Cs2RuCl5Br in I4mm, -0.75% uniaxial strain along [100] by AM05 -> magnetic moment per atom 0.22 Bohr magnetons per atom
MoTlF6 in Fm-3m by GGA-PBEsol -> magnetic moment per atom 0.12 Bohr magnetons per atom